Computed values

## LaPd2SbP(100) surface (P4/nmm), 8.9 Å slab
GGA-PBEsol results
WF: 4.17 eV

## Nb3W2Mo4(10-10) surface (P-3m1), 15.5 Å slab
HISS results
WF: 3.94 eV

## ordered Hf0.5Ti0.5N(11-20) surface (R-3m), 9.3 Å slab
BEEF-vdW results
WF: 3.33 eV

## CrIrNi, thin film exposing the (010) face, approximately 8 Å thick, indexed in the ordered unit cell, with Mn on the outermost Cr sites
r²SCAN results
remark: doubtful
WF: 5.01 eV

## CaMg6Zn6(10-11) surface (P6/mmm), 8.4 Å slab
optB88-vdW results
WF: 3.24 eV

## HfTeSe4, Y_Hf center in a sheet, with 16.7% yttrium
HSE results
remark: doubtful
WF: 6.16 eV

## IrZn8, (100) film, about 8 Å thick ({110} on the underlying cubic axes), with Ag for the outermost Zn
GGA-PBEsol results
WF: 4.34 eV

## RhCoZnAl(110) surface (F-43m), 4.1 Å slab
r²SCAN results
WF: 4.47 eV

## L12 TiAl3 (Pm-3m), (111) surface, 6.8 Å film
BLYP results
WF: 4.10 eV

## NiAuIn2, (11-20) film, about 8 Å thick, with Ag for the outermost In
HSE results
WF: 4.39 eV

## Ba5Mg4In4(101) surface (C2/m), 14.1 Å slab
HSE results
WF: 2.49 eV

## IrPdSi2(001) surface (P2_1/m), 12.1 Å slab
r²SCAN results
WF: 4.69 eV

## Mg4Sc5Al(110) surface (P4/mmm), 5.0 Å slab
HISS results
WF: 3.65 eV

## Ti3Ga, (111) film, about 9 Å thick
r²SCAN results
WF: 4.30 eV

## VPd(001) surface (P4/nmm), 5.9 Å slab
GGA-PBEsol results
WF: 4.97 eV

## CuO2Br, thin film exposing the (11-20) face, ca. 9 Å thick, in the ordered crystal's own setting
rVV10 results
remark: doubtful
WF: 5.85 eV